[HSE06] a C vacancy near the interface of SiO2 on the polar faces of 4H-SiC, 3.1 Å into the 4H-SiC from interface 2, the C face, (000-1), of 4H-SiC against SiO2, at a site bonded to 4 Si (remark: one site in one model; the carrier is trapped on other atoms nearby; this method missed its lab check): vertical level above valence band of 4H-SiC (charge 0 to -1) = 3.09 eV, relaxation energy after the vertical transition (charge 0 to -1) = 0.54 eV, vertical level above valence band of 4H-SiC (charge -1 to 0) = 1.94 eV, relaxation energy after the vertical transition (charge -1 to 0) = 0.62 eV, mass-weighted displacement ΔQ between the charge states (0/-1) = 2.0 amu^½ Å